Computed values

| Crystal | Case | Functional | Remark | Result |
|---|---|---|---|---|
| hydroxylated hexagonal La₂O₃(0001) (10.0 OH/nm²) | Zr atom (in Cl3Zr; bonded to 3 Cl, and to 3 O of the surface) of the adsorbed product of the step O-H* + ZrCl4 → O-ZrCl3* + HCl, at a coverage of 0.83/nm² | r2SCAN+rVV10 | one of several forms of this termination; the surface is metastable, as it has a lower form; the product may have lower forms | minimum Zr–Cl bond length 2.49 Å; max. Zr-Cl bond distance 2.52 Å; minimum adsorbate–substrate bond length d(Zr–O) 1.94 Å; longest adsorbate–surface Zr–O bond 2.21 Å; height above the topmost non-hydrogen atom of the adsorbate-free surface 0.9 Å |
| α-cristobalite SiO2(101) with 4.9 single silanols per nm² | Zr atom (in Cl2Zr; bonded to 2 Cl, and to 2 O of the surface) of the adsorbed product of the step O-H* + O-ZrCl3* → (O)2ZrCl2* + HCl (earlier: ZrCl4 binds at O-H and loses Cl as HCl), coverage 0.61 per nm² | r2SCAN+rVV10 | the product may have lower forms | minimum Zr–Cl bond length 2.34 Å; max. Zr-Cl bond distance 2.38 Å; adsorbate–surface Zr–O bond length 1.93 Å; height above the topmost non-hydrogen atom of the adsorbate-free surface 0.9 Å |